Calculated properties

LAK on r2SCAN geometries gives the nearest metal to an H on metal at an O vacancy holding two H (charge 0) in amorphous mixed oxide of indium, gallium and zinc in the atomic proportions 5:1:6 (remark: such values missed their lab check, which had only other elements; a learned potential made the glass; most sites include a lasting rearrangement of the glass) a size of the quadrupole coupling C_Q of ¹¹⁵In (mean over 4 sites where that is In) of 206 MHz, a size of the quadrupole coupling C_Q of ¹¹⁵In (lowest of 4 sites where that is In) of 143 MHz, a size of the quadrupole coupling C_Q of ¹¹⁵In (highest of 4 sites where that is In) of 334 MHz and a scatter (1σ) of the size of the quadrupole coupling C_Q of ¹¹⁵In (over 4 sites where that is In) of 87 MHz.
rev-vdW-DF2 on r2SCAN+rVV10 geometries predicts that the reaction B-C + HBr → B-Br + H-C of one molecule with one B-C bond in amorphous SiBCN with 8% H (modelled as Si28B24N54C8H10) (at one 1.61 Å bond picked for a low transition state and for a low product, with the attacked B bonded to 2 N and 1 C, and the leaving C to 4 B at angles of 109°, 111° and 118° to the bond) (remark: not checked against measurements; the glass is a bond-switching model; this glass's gap and easiest reactions may be those of defects) has an energy of the molecule beside the bond before it reacts (relative to the free gas and the empty glass) of -0.77 eV.
HSE gives a defect pair of a F dopant on an O site and a Li dopant on a Ga site in β-Ga2O3 (charge +2, spin 3/2, on the Ga site with 4 O at a mean 1.84 Å and the O site with 4 Ga at a mean 2.01 Å, about Cs symmetry, nucleus: O with 3 Ga at 1.86 to 1.97 Å, 4.91 Å from the atom with the most spin, mean of 2 alike) (remark: the ground state is unsure) a net p spin on the atom (in its PAW sphere) of 0.121 electrons.
RPBE//r2SCAN+rVV10 predicts that the reaction N-H* + InMe3 → N-InMe2* + CH4 (first ligand exchange) on GaN(10-10), with one NH2 on each top Ga and one H on each top N (0.99 nm² cell) (remark: not checked against measurements) has an adsorption energy before reaction (negative if bound) of 0.16 eV, a reaction energy (from the separated reactants to the separated products) of -0.40 eV, a reaction energy (from the separated reactants to the separated products, at the best site found) of -0.66 eV, a reaction energy (from the separated reactants to the adsorbed products, before desorption) of -0.22 eV and a desorption energy of the gaseous product of -0.18 eV.
RPBE//rev-vdW-DF2 gives CH3OH(ads) → CH3O(ads) + H(ads) on acetylacetonate-covered Rh(211) (1.7 ligands/nm²) (1.78 nm² cell, acac: acetylacetonate) (remark: the barrier may be too high, as the path starts above the reactants' lowest state) an activation barrier from the adsorbed reactant of 1.09 eV and a reverse activation barrier from the separately adsorbed products of 1.24 eV.
harmonic transition-state theory on RPBE//rev-vdW-DF2 predicts that the reaction HCHO* → HCO* + H* on Ru(0001) precovered with 1.3 dmpd per nm² (1.59 nm² cell, dmpd: 2,4-dimethylpentadienyl) has a log10 of the forward rate constant in s⁻¹ (200 °C) of 11.9, a log10 of the forward rate constant in s⁻¹ (300 °C) of 12.2 and a log10 of the forward rate constant in s⁻¹ (400 °C) of 12.4.
HSE gives a defect pair of a Cd dopant on a Ga site and an O dopant on a P site in zincblende GaP (space group No. 216) (charge -1, spin 1/2, about C3v symmetry, nucleus: O with 3 Ga at 2.05 Å and 1 Cd at 2.43 Å, part of the defect, 2.05 Å from the atom with the most spin) (remark: this charge is never the stable one; probably depends on the cell's size) a principal ¹⁷O hyperfine value (smallest in size) of -412 MHz, a principal ¹⁷O hyperfine value (middle in size) of -412 MHz, a principal ¹⁷O hyperfine value (largest in size) of -417 MHz and a core-polarization part of the isotropic ¹⁷O hyperfine coupling of -13.7 MHz.
r2SCAN+rVV10//rev-vdW-DF2 gives the reaction WO2Cl2* → WOCl2* + O* on Si-terminated tetragonal WSi2(112) precovered with 7.2 H per nm² (1.24 nm² cell) (remark: the same calculation in rev-vdW-DF2 missed its lab check on clean surfaces' barriers) an energy of the transition state relative to the gas-phase reactant of -2.14 eV and an energy of the transition state less that on the clean surface, both relative to the gas of 0.02 eV.
HSE predicts that Tc on Ge's site in rutile GeO2 (space group P42/mnm) (charge +2, spin 1/2, about D2h symmetry, nucleus: Ge with 6 O at 1.84 to 1.92 Å, 2.96 Å from the atom with the most spin, mean of 2 alike) (remark: the isotropic part lacks core polarization) has a principal ⁷³Ge hyperfine value (smallest in size) of -30.5 MHz, a principal ⁷³Ge hyperfine value (middle in size) of -30.8 MHz and a principal ⁷³Ge hyperfine value (largest in size) of -34.5 MHz.
GGA-PBEsol gives an NbOI2-type monolayer of TaOClI (Cl above, I below) (relaxed from a polar start) (remark: the same calculation in r2SCAN+rVV10 missed its lab check; it has no polar well) a polar displacement of the metals along the metal-oxygen chain axis of 0.000 Å.
HSE gives Al on Hf's site next to W on Hf's site in monoclinic HfO2 (space group P21/c) (charge -1, spin 1, about C1 symmetry, nucleus: Hf with 7 O at 2.02 to 2.32 Å, 3.35 Å from the atom with the most spin) (remark: hardly checked against measurements for such a metal; the isotropic part lacks core polarization) an isotropic ¹⁷⁷Hf hyperfine coupling a of 5.85 MHz and an axial ¹⁷⁷Hf hyperfine coupling b (A∥ = a + 2b) of -0.18 MHz.
RPBE//rev-vdW-DF2 predicts that CHOH adsorbed on the Al-terminated Ni2Al3(10-11) surface (remark: the same calculation in rev-vdW-DF2 missed its lab check) has a formation energy (against CH4(g), H2O(g) and H2(g)) of 1.61 eV.
r2SCAN on r2SCAN+rVV10 geometries gives a C atom (in CH3Zn; bonded to 3 H and Zn) of the adsorbed product of the step O-H* + ZnMe2 → O-ZnMe* + CH4 on (0001)-oriented wurtzite-phase ZnO, surface-hydroxylated to 5.6 bridging OH groups/nm² (coverage 0.92 × 10¹⁴ cm⁻²) (remark: the slab has an unscreened polarization field; the product may have lower forms) a Bader charge of C (ground state) of -0.33 e, a Bader charge of C (with the core hole, counting its charge) of -1.18 e and an adsorbate's gain of Bader electrons with the core hole (which overstates the charge transfer) of 0.21.
r²SCAN gives an O self-interstitial in cubic Y2O3 (M_tot = 0 μ_B at q = +2, M_tot = 1 μ_B at q = +1) (remark: one charge would lose its carrier to a band; such energies were too low in their lab check) a vertical emission energy if radiative (electron capture at charge +2) of 1.29 eV.
r2SCAN ΔSCF on r2SCAN+rVV10 geometries predicts that a C atom (in C2H5; bonded to 2 H and C, and to 3 Ta of the surface) of reacted ZnEt2 (split into C2H5Zn (on Ta) and C2H5 (on Ta)) on pristine tantalum (110) substrate (coverage 0.81 × 10¹⁴ cm⁻²) (remark: not checked against measurements; other products may be lower) has a core-level C 1s binding-energy shift (relative to C bonded to 2 H, C and Zn in gaseous ZnEt2, after adding the adsorbate-free surface's work function) of -0.02 eV, an initial-state part of the C 1s shift (relative to C bonded to 2 H, C and Zn in gaseous ZnEt2, after adding the adsorbate-free surface's work function) of 2.87 eV and a final-state (screening) part of the C 1s shift (relative to C bonded to 2 H, C and Zn in gaseous ZnEt2, after adding the adsorbate-free surface's work function) of -2.89 eV.
r²SCAN predicts that an In atom (bonded to 6 O; 3.24 Å from the defect) at interstitial H (charge +1; as a hydroxyl; nearest metals Ga at 2.4 Å, Zn at 2.4 Å, Zn at 2.7 Å, In at 3.0 Å and In at 3.2 Å) in amorphous mixed oxide of indium, gallium and zinc in the atomic proportions 3:1:1 (remark: such values missed their lab check, which had only other elements; a learned potential made the glass) has a quadrupole coupling C_Q of ¹¹⁵In of 230 MHz and a field-gradient asymmetry η of 0.46.
GGA-PBEsol predicts that diffusion of the pair of substitutional Sb and a vacancy on Si sites along the coincidence interface of tetragonal MoSi2(110) with Si-terminated 3C-SiC(111) (matched at 4:9 surface cells, rotated by 0.1°, SiC strained by -2% and -2.3%) (remark: the same calculation in r2SCAN missed its lab check; an idealized interface) has a segregation energy from the same defect in bulk MoSi2 (negative if bound) of -1.03 eV.
rev-vdW-DF2 predicts that CH3NCH2* → CH3NCH* + H*, Al/Cu-terminated θ-CuAl2(101) (remark: this method missed its lab check) has an activation barrier from the adsorbed reactant of 1.08 eV and an energy of the transition state relative to the gas-phase reactant of -0.50 eV.
BEEF-vdW on rescaled rev-vdW-DF2 geometries gives Al/Ni-terminated NiAl(110) with one Ni atom 2.1 Å below the surface replaced by Pd (remark: the same calculation in rev-vdW-DF2 missed its lab check on pure metals) a substitution energy (Pd taken from solid Pd, Ni returned to ferromagnetic solid Ni) of -0.16 eV and a segregation energy (from the like site 4.2 Å deep, negative if this site is favored) of -0.07 eV.
binary-encounter-Bethe (BEB) theory on Hartree-Fock orbitals with an ωB97M-V threshold gives gaseous NbF4(OiPr) (name: tetrafluoro(isopropoxo)niobium) (remark: not checked against measurements) a total electron-impact ionization cross section at 12 eV of 0.0131 Å², a total electron-impact ionization cross section at 15 eV of 0.312 Å², a total electron-impact ionization cross section at 20 eV of 2.25 Å², a total electron-impact ionization cross section at 30 eV of 7.15 Å², a total electron-impact ionization cross section at 50 eV of 12.3 Å² and a total electron-impact ionization cross section at 70 eV of 14.3 Å².
PBE0-D3(BJ)//ωB97X-D3(BJ) predicts that an intermediate of the gas-phase ligand exchange Ru(CH3)Cp(CO)2 + AlCl3 → Ru(CH3)Cl(CO)2 + AlCpCl2 (singlet state, old and new bonds both present) (remark: not checked against measurements) has an enthalpy at 298 K relative to the separated reactants of -25.3 kJ/mol.
HSE06-D3(BJ)//r2SCAN+rVV10 predicts that the reaction Sc(CF3COO)3* → Sc vacancy + Sc(CF3COO)3(g) at a top Sc atom (originally bonded to 5 F) on ScF3(100) surface at its five-coordinated site (1.62 nm² surface cell) (remark: not checked against measurements; a state may be metastable; includes a rearrangement of the surface; the vacancy's form may be peculiar to r2SCAN+rVV10) has a desorption energy of the etch product of 6.09 eV.
ωB97X-D3(BJ) predicts that the gas-phase ligand exchange Ga(CH3)3 + BBr3 → Ga(CH3)2Br + BBr2CH3 has a Ga-C distance (reacting bond in the first reactant) of 1.97 Å, a Ga-C Mayer bond order (reacting bond in the first reactant) of 1.03, a Hirshfeld charge on the Ga in the first reactant of 0.52 e, a B-Br distance (reacting bond in the second reactant) of 1.89 Å, a B-Br Mayer bond order (reacting bond in the second reactant) of 1.38 and a Hirshfeld charge on the B in the second reactant of 0.09 e.
rev-vdW-DF2//r2SCAN+rVV10 predicts that Hf(NMe2)4 adsorbed on fluorinated anatase TiO2(001), with 4.7 terminal F per nm² (coverage 0.78 per nm², reacted: split into HfC6H18N3 (on F, O and Ti) and C2H6N (on Ti), 1 Hf-N bond opened) (remark: not checked against measurements; the real surface's reconstruction is left out; other products may be lower) has a reactive adsorption energy from the gas (negative if exothermic) of -2.59 eV.